B-diniobium pentoxide (space group C2/c, no. 15), Bi-on-Nb substitution; DFT-HSE06; Bi–O nearest-neighbour bond length for charge +1 2.02 Å; off-center distance of the Bi dopant, charge state +1 0.20 Å; Bi–O nearest-neighbour bond length for charge 0 1.99 Å; off-center distance of the Bi dopant, charge state 0 0.09 Å; Bi–O nearest-neighbour bond length for charge -2 2.12 Å; off-center distance of the Bi dopant, charge state -2 0.11 Å
VN (space group P-6m2), Pd migration by the vacancy mechanism, on N's site, paired with a vacancy of N; PBEsol on r²SCAN geometries (remark: not checked against measurements; the host rearranges differently round the pair and the lone vacancy); impurity–vacancy binding energy (positive if attractive) 1.04 eV
three-N-backbonded Ga dangling bond plus OH near the interface between SiO₂ and the polar faces of Al₀.₂₅Ga₀.₇₅N, 0.6 Å into the Al0.25Ga0.75N from interface 1, the metal face, (0001), of Al0.25Ga0.75N against SiO2; HISS (remark: one site in one model; shallow levels aren't counted; a lower structure may be missing; the passivant also bonds to other atoms); q(EF = E_VBM), Al₀.₂₅Ga₀.₇₅N 2 e; q (EF at Al₀.₂₅Ga₀.₇₅N CBM) 0.00 e
4H-carborundum (space group P6₃mc, no. 186), C-C pair (C_Si–C_Si), 4H polytype, charge +1, C1 symmetry, local vibrational mode: the 2nd highest of 5; RPBE at r²SCAN's lattice (remark: may lie within the host's longitudinal optical band); mode frequency (harmonic) 986 1/cm
clean aluminum (111) surface, ordered monolayer of the carboxylic acid C7H5F9O2 (R-COOH → RCOO* + ½ H2, R = 1H,1H,2H,2H-perfluorohexyl), 3.63 molecules per nm², 1 per cell; rev-vdW-DF2 (remark: this kind of calculation missed its lab check; such changes were mostly too negative; a thicker slab binds a little more weakly); work function change upon coating 0.29 eV
monolayer of In₂SSe₂ adopting the α-In₂Se₃ structure, layer sequence Se–In–S–In–Se from top to bottom, uniform polarization reversal at fixed lattice; DFT-PBEsol (remark: not checked against measurements); polarization switching barrier 60.30 meV per 5-atom cell
bimolecular gas-phase exchange HfF₄ + SiCl₄ → HfClF₃ + SiCl₃F; PBE0-D3(BJ)//ωB97X-D3(BJ) (remark: not checked against measurements; part of the path wasn't followed, so the barrier may be higher); enthalpy barrier at 298 K for the singlet channel relative to the free reactants 48.1 kJ/mol
reaction AlH(CH₃)₂I(a) + Cu(a) → Al(CH₃)₂I(a) + CuH(a) on Al/Cu-terminated (001) η2-CuAl (axis setting b < c < a); harmonic transition-state theory on optB88-vdW//rev-vdW-DF2 (remark: the same calculation in rev-vdW-DF2 missed its lab check on barriers; the saddle is only one stage's, and another may be higher; the barrier may be too low, as DFT didn't follow the whole path; DFT didn't follow the whole path); log₁₀(k1/s⁻¹), forward step, per site with θ = 1 for each adsorbed reactant, T = 200 °C 8.4; log₁₀(k1/s⁻¹), forward step, per site with θ = 1 for each adsorbed reactant, T = 300 °C 9.1; log₁₀(k1/s⁻¹), forward step, per site with θ = 1 for each adsorbed reactant, T = 400 °C 9.5; lg(k_rev/s⁻¹) at 300 °C, site-normalised, unit coverages 6.2
B1 CaO with 8 substitutional Sr on the Ca sublattice per 16-formula-unit supercell, one quasi-random cell, stress-free; HSE06 on r²SCAN+rVV10 geometries (remark: not checked against measurements); total energy minus that of 0.5 rock-salt CaO + 0.5 rock-salt SrO 68.0 meV per formula unit
wurtzite Al₀.₆₇Sc₀.₃₃N alloyed with Ca and Ti at 8.33% and 8.33% of the cation sites, respectively, stress-free, one quasi-random Al24Sc16Ti4Ca4N48 cell, single domain; r²SCAN+rVV10 (remark: not checked against measurements); elastic modulus C11 270 GPa; elastic modulus C12 152 GPa; elastic modulus C13 130 GPa; elastic modulus C33 160 GPa; elastic modulus C44 97 GPa
elementary step Al(CH₃)₂Cl* + * → Al(CH₃)Cl* + CH₃* on Al-terminated NiAl(100); optB88-vdW//rev-vdW-DF2 (remark: this method puts whole depositions too far uphill); reaction energy for separately adsorbed reactants and products -0.49 eV
amorphous mixed oxide of indium, gallium and zinc in the atomic proportions 1:1:2, Zn atom (bonded to 4 O; 3.14 Å from the defect) at an O vacancy (charge +2; the missing O was bonded to 1 Ga and 2 Zn; nearest metals Zn at 2.4 Å, Zn at 2.5 Å, Ga at 3.0 Å, Zn at 3.1 Å and Ga at 3.3 Å); DFT-r2SCAN (remark: such values missed their lab check; a learned potential made the glass); QCC C_Q for Zn-67 20.7 MHz; quadrupole asymmetry parameter η 0.73
β-Si₃N₄(0001) with surface group densities of 6.0 nm⁻² for NH₂ and 6.0 nm⁻² for NH, etch step (*N)2(*NH)Si(OH) + HCl(g) → (*N)2(*NH)SiCl + H2O(g) (HCl replacing OH), 1.50 nm² cell; RPBE//r²SCAN+rVV10 (remark: r2SCAN+rVV10 missed its lab check on barriers; a higher saddle may lie on the way); ETS (relative to separated reactants) 1.91 eV; reverse barrier height measured from the adsorbed product state 1.65 eV
TaB₂ (tantalum diboride) (space group P6/mmm, no. 191), Y-on-Ta substitution; optB86b-vdW on r²SCAN geometries (remark: not checked against measurements); dissolution energy of Y with elemental bulk Y and Ta as reference states -0.40 eV
atomic H adsorbed on Ru(10-15) precovered with 3.0 tmm per nm², 1.35 nm² cell, tmm: trimethylenemethane; rev-vdW-DF2 (remark: the search may have missed a lower arrangement of the layer); q_Bader(ads) -0.26 e; ΔWF on adsorption 0.03 eV; top harmonic vibrational frequency of the adsorbed species 1130 1/cm
an antiparallel bilayer of MgBr2 on HfSe2 in AbC AcB stacking, sites lettered from the bottom, anions in capitals, strained to a common lattice; r²SCAN+rVV10 (remark: not checked against measurements); energy of the valence band top at the Gamma point measured from the vacuum level above -5.868 eV; layer 1 character of the valence-band maximum (bottom layer = 1) 100 %; layer 2 character of the valence-band maximum (bottom layer = 1) 0.00 %; conduction band minimum at M relative to the top vacuum level -4.841 eV; layer 1 contribution to the CBM (layers counted from the bottom) 100 %; layer 2 contribution to the CBM (layers counted from the bottom) 0.00 %
H-covered diamond(111), neutral P atom on C's site, 0.88 nm² cell; r²SCAN+rVV10 (remark: this method missed its lab check; a carrier lies partly on the slab's underside; a state is metallic, and so sensitive to the k-mesh); segregation energy from the eighth atomic layer to the top atomic layer (negative if favourable) -1.86 eV; segregation energy from the eighth atomic layer to the second atomic layer (negative if favourable) -0.99 eV; segregation energy from the eighth atomic layer to the third atomic layer (negative if favourable) -0.30 eV; segregation energy from the eighth atomic layer to the fourth atomic layer (negative if favourable) -0.11 eV; segregation energy from the eighth atomic layer to the top atomic layer, with that site's H gone to the gas as ½ H2 (negative if favourable) -3.75 eV
S_O near the interface of monolayer WS₂ capped with amorphous HfO₂, 0.7 Å into the amorphous HfO2 from interface 1, at a site bonded to 2 Hf; r²SCAN+rVV10 (remark: one site in one model; not converged with the cell's size; the same calculation in HSE06 missed its lab check); (+2/0) charge transition level above the VBM of monolayer WS₂ 0.50 eV
In-Ga-O in the amorphous phase (In:Ga at. ratio 2:1), O atom (neighbours Ga at 1.95 Å (which has 4 O), In at 2.23 Å (6 O), In at 2.24 Å (5 O), In at 2.35 Å (6 O); 2.42 Å from the defect) at an O vacancy (charge 0; the missing O was bonded to 2 In and 1 Ga; nearest metals In at 1.9 Å, In at 2.1 Å, Ga at 2.2 Å, In at 3.6 Å and In at 3.6 Å); r²SCAN with a full core hole (remark: such values missed their lab check; a learned potential made the glass; it may ionize in a larger cell); defect-induced shift of the same atom's O K-edge onset -0.50 eV; shift in the center of gravity of the O K-edge absorption relative to the same atom without the defect -0.20 eV
gaseous Nb(SH)5, name: pentakis(sulfanyl)niobium; CCSD(T)//ωB97X-D3(BJ) (remark: not checked against measurements); ionisation energy (vertical) 9.05 eV; adiabatic IP (cation undergoes rearrangement) 8.48 eV; vertical EA 2.16 eV; EA (adiabatic) 2.99 eV; vertical detachment energy of the anion 3.32 eV
amorphous mixed oxide of indium, gallium and zinc in the atomic proportions 1:1:4, Zn atom (bonded to 4 O; 3.24 Å from the defect) at an O vacancy (charge 0; the missing O was bonded to 1 Ga and 2 Zn; nearest metals Ga at 1.5 Å, Zn at 1.7 Å, Zn at 2.2 Å, Zn at 3.1 Å and Zn at 3.2 Å); HSE06 on r²SCAN geometries (remark: such values missed their lab check; a learned potential made the glass; the sign means little, as η is near 1); QCC C_Q for Zn-67 15.8 MHz
alpha-aluminum(III) oxide, C-Cu pair (C_O–Cuᵢ), charge 0, C1 symmetry; PBEsol at r²SCAN's lattice; mean C–Al distance (defect C to 3 Al neighbours) 1.922 Å
monoclinic HfO2 (space group P21/c), Si on Hf's site next to interstitial N, charge +2, spin 1/2, about C1 symmetry, nucleus: Hf with 7 O at 2.01 to 2.31 Å, 3.18 Å from the atom with the most spin; r²SCAN on HSE06 geometries (remark: the isotropic part lacks core polarization); ¹⁷⁷Hf Fermi contact hyperfine interaction 22.8 MHz; axial part (A∥ − A_iso)/2 of the ¹⁷⁷Hf hyperfine tensor 2.84 MHz
A-lanthanum sesquioxide, O-O pair (Oᵢ–Oᵢ), charge -2, on the O site with 6 La at 2.73 Å; DFT-r2SCAN (remark: such values missed their lab check); initial-state ΔBE(O 1s) vs. defect-free crystal (single atom at r = 4.1 Å from defect center) -0.21 eV; initial-state ΔBE(O 1s) vs. defect-free crystal (single atom at r = 4.8 Å from defect center) -0.20 eV
Zn at the Mo/TaN coincidence phase boundary, (110) plane of Mo against the Ta-terminated (0001) plane of WC-type TaN, substituting on the most open Mo site, one solute atom per 1.05 nm², matched at 15:14 surface cells, rotated by 0.4°, TaN strained by 1.4% and -0.7%; DFT-r2SCAN (remark: not checked against measurements; an idealized interface, with no sites tried inside the TaN); segregation energy ΔE_seg from a bulk Mo substitutional site (negative if bound) -0.01 eV
the aqueous cleavage of the Si-Si bond of Si(SiH3)F2-SiH3 (a cluster model of silicon) by OH⁻, 1 further explicit water, etchant at 1 mol/L, associative path; ωB97M-V/SMD//B3LYP-D4 (remark: this method missed its lab check; no saddle was found, so a constrained structure stands in for it; in ωB97M-V/SMD it lies below a neighboring minimum, so is no barrier from that side; with so few waters the separated reactants lie too high, so the etchant seems too reactive); relative Gibbs energy of TS1 (Si-O bond forming and H transfer, 25 °C, separated reactants taken as zero) 26.5 kJ/mol
bare Mo(110), band of the C-H stretch of CH3 bonded to Ga and Mo (the higher in wavenumber of 2 such; one mode per cell) at the reacting site after the step GaMe3 → GaMe2* + Me*, 1.1 nm² cell; r²SCAN+rVV10 (remark: the product may have lower forms); d_avg of the bonds involved in the stretching mode 1.094 Å; Cartesian IFC between the bonded atoms in the bond direction 30.3 eV/Å²
Ga-Zn-O in the amorphous phase (Ga:Zn at. ratio 5:1), O atom (bonded to 3 Ga; 2.92 Å from the defect) at an O vacancy with one H 2.1 Å away (charge -1; as H on metal; the missing O was bonded to 3 Ga; the metals nearest to the vacant site are Ga at 1.5 Å, Ga at 1.7 Å, Ga at 2.5 Å, Ga at 3.5 Å and Zn at 3.5 Å); DFT-r2SCAN (remark: not checked against measurements; a learned potential made the glass; metals trap two of the electrons; without the cell's charged background, about 0.2 eV higher per unit of positive charge; with the core hole its sign may differ); initial-state chemical shift of the O 1s binding energy from its mean in the defect-free film -0.24 eV; ΔEB(O 1s, initial state) with respect to the same site in the defect-free cell -0.21 eV
clean diamond C(100)(2×1), symmetric-dimer reconstruction, Cl atom (bonded to Hf, and to C of the surface) of intact adsorbed HfCl4, coverage 0.99 per nm²; r²SCAN ΔSCF on r²SCAN+rVV10 geometries (remark: not checked against measurements; a lower magnetic state wasn't used); Cl 2p3/2 core-electron binding energy shift (ΔCEBE) relative to Cl bound to Hf in an isolated HfCl₄ molecule -0.33 eV; initial-state component of the Cl 2p3/2 binding energy shift with respect to Cl bound to Hf in gaseous HfCl₄ 1.44 eV; core-hole screening part of the Cl 2p3/2 CLS relative to Cl bonded to Hf in an isolated HfCl₄ molecule -1.77 eV
amorphous mixed oxide of indium, gallium and zinc in the atomic proportions 3:1:1, In atom (bonded to 5 O; 2.58 Å from the defect) at an O vacancy holding one H (charge -1; as H on metal; the missing O was bonded to 3 In and 1 Ga; nearest metals Ga at 1.6 Å, In at 1.8 Å, In at 2.3 Å, In at 2.7 Å and In at 3.4 Å); DFT-r2SCAN (remark: not checked against measurements; a learned potential made the glass; metals trap two of the electrons, and in HSE06 such forms are almost never as stable as charge +1; without the cell's charged background, about 0.2 eV higher per unit of positive charge; with the core hole its sign may differ); initial-state chemical shift of the In 1s binding energy from its mean in the defect-free film 0.01 eV; ΔEB(In 1s, initial state) with respect to the same site in the defect-free cell -0.13 eV
rutile GeO2 (space group P42/mnm), Al on Ge's site next to a vacancy of O, charge 0, spin 1/2, about C2v symmetry, nucleus: O with 3 Ge at 1.87 to 1.91 Å, 1.88 Å from the atom with the most spin, mean of 2 alike; r²SCAN on HSE06 geometries (remark: this charge is never the stable one); ¹⁷O quadrupole coupling constant 8.16 MHz; ∫(ρ↑ − ρ↓) dV over the atom's Voronoi cell 0.026 electrons
bixbyite yttrium sesquioxide, Co-on-Y substitution, on the Y site with 6 O neighbours at a mean 2.28 Å, net spin 4 μB at charge 0 and 3 μB at charge -1; DD-r²SCAN (remark: the host also self-traps holes; such values missed their lab check); emission FWHM at 0 K for hole capture in charge state -1 0.57 eV